DFT results

compound  system  method  remark  long-range diffusion barrier relative to the most stable site, q = +1 [eV]
interstitial H in amorphous In-Ge oxide (In:Ge = 5:1)  155-atom sample no. 3  r2SCAN  a learned potential made the glass; the activation energy is too high, to judge by measurements on In-Ga-Zn oxides  1.18